Simulation summary

Compound; Symmetry; System; Method; Remark; Result
CdHg3Se4 (cadmium mercury selenide); P-43m, cubic; -; HSE06; -; calculated band gap 0.3 eV
LaCu3P2; C2/m; -; SOGGA; doubtful: it includes the strain energy of another functional's geometry; formation energy -0.7 eV/atom
Pd-Cu-Zn compound Pd9Cu2Zn; P4/mmm, tetragonal; Cd substituting for Zn, 1 out of 4; HSE06; -; density of states within about 0.4 eV of the Fermi level 0.655 states/eV per atom
Ti3Mo2Al2C3 (titanium molybdenum aluminum carbide); R3m, rhombohedral; -; PBEsol; -; density of states within about 0.4 eV of the Fermi level 0.442 states/eV per atom
SrBeSbH; P3m1; neutral Be interstitial, 72-atom cell; HSE06; doubtful: the k-mesh, or the interpolation on it, may be too coarse; "calculated widest gap near the Fermi level 1.485 eV; net spin moment of the cell 2 μB; largest spin moment on one atom 0.144 μB"
Ru-Co-Al compound Ru3CoAl4; I4/mmm, tetragonal; (100) surface, 8.3 Å thick layer; HSE06; -; density of states within about 0.2 eV of the Fermi level 0.377 states/eV per atom
In3Ga5Se6S2; P3m1, trigonal; neutral vacancy on the In sublattice (site 1 of 3), supercell size: 48 atoms; r2SCAN+D3(BJ); -; "mean outward shift of the defect site's first shell of neighbours -0.453 Å; largest shift of a host atom 1.738 Å"
La-Pd-Sn compound La2Pd6Sn; P-3, trigonal; neutral Pd interstitial, relative to the pure elements, supercell of 27 atoms; r2SCAN+SOC; doubtful: it includes the strain energy of another functional's geometry; formation energy 0.9 eV